Simulation summary

ZnCd$_7$S$_8$ (space group Imm2)
functional: revM06
theoretical maximum gap around the Fermi energy: 2.834 eV
theoretical energy gap between occupied and unoccupied states: 2.834 eV

InAu$_2$ (space group I4/mcm)
functional: LDA
DOS near E$_F$ (about ±0.2 eV): 0.283 states/eV per atom

TiSc$_2$B$_6$ (space group P6/mmm), (10$\bar{1}$0) slab, t$_{film}$ = 18.5 Å
functional: HSE06
remark: doubtful: it includes the strain energy of another functional's geometry
surface energy σ: 3.19 J/m^2

LiSnBr3 (space group P21/m), (010) surface, 4.3 Å film
functional: PET-OMat-S (machine-learned potential)
surface energy σ: 0.08 J/m^2

VCrPd14 (space group P4/mmm), neutral Pd vacancy (site 4 of 5), 32-atom cell
functional: HSE03
DOS near E$_F$ (about ±0.4 eV): 0.696 states/eV per atom
spin polarization near E$_F$: 37.23 %
largest local spin magnetic moment μ$_{spin}$: 3.442 μ_B

Sn$_4$AuPd$_2$ (space group R$\bar{3}$m), (10$\bar{1}$1) slab, t$_{film}$ = 11.2 Å
functional: MS-PBEl
DOS near E$_F$ (about ±0.2 eV): 0.312 states/eV per atom

Pd3Ni (space group I4/mmm), Pt substituting for Ni, 1 in 8
functional: PBEsol
DOS near E$_F$ (about ±0.4 eV): 1.529 states/eV per atom
spin polarization near E$_F$: -37.97 %
largest local spin magnetic moment μ$_{spin}$: 0.907 μ_B

Ge$_7$S$_2$SeTe$_4$ (space group Cm), neutral S$_\text{Ge}$ center (site 7 of 7), calculated in a cell of 42 atoms
functional: HSEsol
theoretical maximum gap around the Fermi energy: 0.276 eV
theoretical energy gap between occupied and unoccupied states: 0.000 eV